Computed values

We ran PBEsol on CuPt-type InAlP2 (under an applied pressure of 2 GPa) and found that its atomic volume is 22.2 Å³/atom.